Y4AgSeS2 (P2/m), neutral Ag(Se) defect, relative to the pure elements, supercell of 32 atoms by hybrid DFT (HSE06) (remark: doubtful: it includes the strain energy of another functional's geometry) → ΔE_f 3.6 eV
Zr5GeSb3 (P63/mcm), Ga substituting for Ge, 1 in 4 by r2SCAN+SOC → density of states N(E) averaged over approximately E_F ± 0.4 eV 0.434 states/eV per atom
4H-Ag (P63/mmc), Sn substituting for Ag (site 1 of 2), 1 in 36 by DFT (PBEsol) (remark: doubtful) → density of states N(E) averaged over approximately E_F ± 0.4 eV 0.257 states/eV per atom
wurtzite aluminum arsenide (P63mc), Sb(As) defect, 1 in every 24 substituted by DFT (r2SCAN) → lattice constant a 4.019 Å, c-axis lattice parameter 6.612 Å, mean distance between the dopant and its 4 nearest neighbours 2.613 Å, relative change in volume per atom 1.097 %
ordered Zr3Mo0.5W1.5 (Amm2) by hybrid DFT (HSE06) (remark: doubtful: it includes the strain energy of another functional's geometry) → formation energy referenced to the I4/mmm phases of Zr3W2 and Zr3Mo2 0.155 meV per atom
ordered Cd0.5Zn1.5SnO4 (R-3m), neutral V(O) defect (next to 1 Sn and 3 Zn), relative to the pure elements, supercell of 28 atoms by hybrid DFT (HSE06) (remark: doubtful: it includes the strain energy of another functional's geometry) → ΔE_f 2.8 eV
Ba2CaBiO6 (R-3) by DFT (r2SCAN) → lattice constant a 6.151 Å, c-axis lattice parameter 14.79 Å, crystal density 6.371 g/cm³, mean nearest-neighbor separation 2.241 Å, shortest interatomic distance 2.090 Å
ordered ZrS1.5Se0.5 (Pmn21), free-standing 2D crystal, 2 ML by DFT (LDA) (remark: doubtful) → EA 5.6 eV
Rh4ScSn7 (Imma), dopant pair: middle by DFT (r2SCAN) → density of states N(E) averaged over approximately E_F ± 0.4 eV 0.415 states/eV per atom, pair binding energy (negative = bound) 0.301 eV
orthorhombic ruthenium diboride, Ge(Ru) defect, 1 in every 8 substituted by hybrid DFT (HSE06) (remark: doubtful: it includes the strain energy of another functional's geometry) → substitution energy 5.1 eV
WZn6 (Fm-3m), Mg(Zn) defect, 1 in every 24 substituted by DFT (r2SCAN) → lattice constant a 7.643 Å, mean distance between the dopant and its 10 nearest neighbours 2.753 Å, relative change in volume per atom 1.085 %
TaMo3S7Te (P3m1), neutral Ta(Mo) defect (site 3 of 3), supercell of 36 atoms by r2SCAN+rVV10 → density of states N(E) averaged over approximately E_F ± 0.4 eV 0.315 states/eV per atom